Formula; Functional; Remark; Segregation energy of the defect from the NiAl lattice interior (negative = trapped at the boundary) [eV]
migration of the complex of substitutional Mo and a vacancy on Ni sites along the Σ3 (111) symmetric tilt grain boundary about [11̄0] in CsCl-structured NiAl; DFT-r2SCAN; not checked against measurements; -0.60